Simulation summary

With rev-vdW-DF2, we obtain for O3 adsorbed on the clean Ru(10-10) surface (coverage 1.09 × 10¹⁴ cm⁻², molecular state) (remark: at best metastable, as a reacted form is lower in r2SCAN+rVV10) a shortest O_ads–Ru_surf bond distance of 1.90 Å.